Computed values

PBEsol ΔSCF on r²SCAN+rVV10 geometries gives an F atom (bonded to Zr; one of 4 alike) of intact adsorbed ZrF4 on α-cristobalite SiO2(101) surface with 4.9 single silanol groups per nm² (areal coverage of 0.61 per square nanometer) (remark: its lab check passed, but had no case like this) a F 1s core ionization energy (relative to the vacuum level of the surface with no adsorbate, calibrated using one experimental peak) of 690.93 eV. ωB97M-V/SMD//B3LYP-D4 gives water-induced Si–H bond rupture in Si(GeH3)2F–H, a cluster model for SiGe, in aqueous solution (3 additional explicit water molecules, pure water, associative mechanism) (remark: this method missed its lab check) an effective activation Gibbs energy at 25 °C (maximum rise above the lowest preceding minimum, reactants included) of 79.6 kJ mol⁻¹ and a log10 of the reaction rate per bond in 1/s from the Eyring equation for pure water at 25 °C of -1.1. r²SCAN on HSE06 geometries predicts that arsenic substituting for nitrogen (As_{N}) in β-silicon nitride (charge +1, spin 1/2, on the N site with 3 Si at a mean 1.73 Å, about C3h symmetry, nucleus: Si with 3 N at 1.70 to 1.71 Å and 1 As at 2.18 Å, 2.18 Å from the atom with the most spin, mean of 3 alike) (remark: this charge is never the stable one) has a local spin population from Voronoi analysis of 0.010 electrons. PBEsol ΔSCF on r²SCAN+rVV10 geometries gives an O atom (in C9H24HfN3O3; bonded to H and O; donating an H bond to O) of the adsorbed product of the step O-Hf(NEtMe)3* + O3 → O-Hf(NEtMe)2(NMeCHMe-OOOH)* (earlier: Hf(NEtMe)4 binds at O-H and loses NEtMe as HNEtMe) on hydroxylated monoclinic HfO2(-111), with 2.3 terminal OH and 2.3 bridging OH per nm² (coverage 0.76 per nm²) (remark: not checked against measurements; the product may have lower forms; less sure, as electrons probably drifted into a level that the hole pulls down) an O 1s binding energy shift relative to O bonded to O in gas-phase O3 of -2.85 eV. r²SCAN gives an H atom (neighbours Ga at 1.64 Å (which has 3 O), Ga at 2.05 Å (3 O); nearest O at 2.56 and 2.73 Å) at an O vacancy holding one H (charge 0; as H on metal; the missing O was bonded to 3 Ga; nearest metals Ga at 1.8 Å, Ga at 2.2 Å, Ga at 2.2 Å, Ga at 3.0 Å and Ga at 3.2 Å) in amorphous Ga2O3 (remark: not checked against measurements; a learned potential made the glass; this form is never the stable one in HSE06) an isotropic ¹H HFCC of -2 MHz, a ¹H hyperfine coupling tensor principal component (smallest in magnitude) of -17.2 MHz, an A_mid(¹H) (hyperfine principal value of intermediate magnitude) of -18.1 MHz and a ¹H hyperfine coupling tensor principal component (largest in magnitude) of 29.3 MHz. transition-state theory on optB88-vdW//r²SCAN+rVV10 gives MoCl5 adsorbed on bare W(110) (1.13 nm² cell, gas at 10 Pa) (remark: not checked against measurements; a lower, reacted state exists) a log10(θ) at adsorption-desorption equilibrium for the intact molecule, 250 °C, reactions ignored of 0.0. ωB97M-V without VV10//ωB97X-D3(BJ) gives gaseous SiH3(OiPr) (name: isopropoxysilane) a dipole moment μ of 1.27 D. r²SCAN gives oxygen vacancy with incorporated fluorine near the interface between amorphous SiO2 and the amorphous InGaZnO4 beneath it (z = 0.3 Å into amorphous SiO2, with z = 0 at interface 1) (remark: one site in one model; not checked against measurements) a dissociation energy for release of a free F atom, defect charge q = +1 in both initial and final states of 6.71 eV.